HISS gives ZrAu<sub>2</sub>Zn [P4/mmm, No. 123] a computed energy gap of 0.00 eV.
PET-MAD-S 1.6 (machine-learned potential) predicts that Mg<sub>2</sub>AgZnHg<sub>2</sub> [C2/m, No. 12] has a formation enthalpy of -0.05 eV per atom.